DFT results

harmonic transition-state theory on optB88-vdW//rev-vdW-DF2 gives the reaction MoH2(EtCp)2* + O* → MoH2(cyclo[C(CHCH3)CHCHCHCH])(EtCp)* + OH* on Mo(110) (remark: the same calculation in rev-vdW-DF2 missed its lab check on barriers) a log10 of the forward rate constant in s⁻¹ at 200 °C, per site at unit coverages of -1.6, a log10 of the forward rate constant in s⁻¹ at 300 °C, per site at unit coverages of 0.9, a log10 of the forward rate constant in s⁻¹ at 400 °C, per site at unit coverages of 2.6 and a lg(k_rev/s⁻¹) at 300 °C, site-normalised, unit coverages of 5.0.
r2SCAN with HSE06 band edges predicts that Ni on Zr's site in ZrO2 (P42/nmc) (in the growth that favours it most, with chemical potentials relative to the elements of -1.31 eV for Ni and -8.96 eV for Zr) (remark: an unsure finite-size correction; not checked against measurements) has an E_form at the VBM (q = +6) of -4.97 eV.
transition-state theory on optB88-vdW//r2SCAN+rVV10 gives MoO2Cl2 adsorbed on a full inhibitor layer of methanesulfonic acid (bound by MeSO3H + OH* → CH3SO3* + H2O; 3.4 per nm²), less one molecule per cell, on amorphous SiO2 with 4.1 OH/nm² (1.45 nm² surface unit cell) (remark: not checked against measurements; one patch of a glass that a learned potential made; the slab has a lower form; with estimated vibrations) an Arrhenius activation energy of molecular desorption at 400 °C of 0.69 eV, a log10[k_des,mol (s⁻¹)] at 250 °C of 9.8, a log10[k_des,mol (s⁻¹)] at 400 °C of 11.3 and a log10[k_des,mol (s⁻¹)] at 550 °C of 12.2.
LAK on r2SCAN geometries gives an O atom (bonded to 3 Ga; 3.63 Å from the defect) at interstitial H (charge +1; as a hydroxyl; nearest metals Ga at 2.4 Å, Ga at 2.6 Å, Zn at 2.6 Å, Zn at 2.9 Å and Ga at 3.0 Å) in amorphous InGaZnO4 of low density (5.53 g/cm³) (remark: such values missed their lab check; a learned potential made the glass) a ¹⁷O NMR quadrupolar coupling parameter C_Q of 4.99 MHz.
rev-vdW-DF2 predicts that one C atom filling a single Ta vacancy 1.3 Å beneath the Al-terminated (110) facet of Al3Ta (relaxed C position: off-site) (remark: this method missed its lab check on pure metals) has a C-on-Ta formation energy E_form (chemical potentials: gas-phase CH4 − 2 H2 for C, elemental solid for Ta) of 4.19 eV and a segregation energy relative to the equivalent site 4.0 Å below the surface (negative if this site is favored) of -0.10 eV.
ωB97M-V//ωB97X-D3(BJ) gives gas-phase RuBr3 fragmenting into RuBr2 and atomic bromine (remark: not checked against measurements) a D_0 of 1.77 eV.
r2SCAN meta-GGA predicts that Hf-site Si (Si_Hf) in ordered Hf0.5Zr0.5O2 (Pc) (polar orthorhombic, layer-by-layer Hf/Zr ordering on (001), defect charge 0) (remark: such values missed their lab check) has an O 1s EB(defective) − EB(pristine) in the initial-state picture for an atom 3.4 Å from the defect centre of 0.02 eV.
scalar-relativistic ωB97M-V gives a free pair of neutral cobalt and platinum atoms (most stable electronic state found within the spin-unrestricted approach) (remark: unlike r2SCAN's) a net number of unpaired electrons at 0.6 Å of 3.